Computed values

Formula & Symmetry & System & Functional & Remark & Result \\
\hline
Ti3Sn intermetallic & - & (110)-oriented film, about 10 Å thick & HISS & - & near-Fermi-level density of states (DOS, window half-width ≈ 0.2 eV) 0.490 states/eV per atom \\
hafnium titanium nitride HfTiN2 & No. 166 & substitutional O impurity at the N site (ON), 1 in 14 & DFT (PBEsol) & - & substitution energy E_sub -1.4 eV \\
CoPd2Ge7Sb & No. 1 & - & r2SCAN meta-GGA & - & ρ 7.431 g/cc; average distance from each atom to its closest neighbor 2.407 angstrom; a 4.870 angstrom; length of lattice vector b 5.970 angstrom; cell parameter along the c axis 7.587 angstrom; mean nearest-neighbour distance of Sb 2.479 angstrom \\
Sr4HgSn2 intermetallic & No. 166 & substitutional Sb impurity at the Sn site (SbSn), 1 in 8 & r2SCAN+rVV10 & doubtful & total magnetization of the cell 1 μB \\